PBEsol predicts that Pt3SiH3 (P-3m1) has a density of 14.48 g/cm³ and a states at Fermi level of 0.53 per eV per atom. a calculation of effective masses (r2SCAN on HSE06+D3's structure, without spin-orbit coupling) gives NaCl-type cadmium sulphide a mean hole mass of 0.49 mₑ, a density-of-states mass of the electrons of 0.52 mₑ, an electron mass in the lightest direction of 0.24 mₑ, an electron mass in the heaviest direction of 0.24 mₑ, an electrons' distance to the next band at their edge of 5.00 eV and a density-of-states mass of the holes of 9.14 mₑ. Experiment gives CdS (P63mc) an electron mass of 0.2 m_e (at Γ). Experiment gives CdS (phase not stated) a hole mass of 0.81 m_e (1.7 K, cyclotron resonance).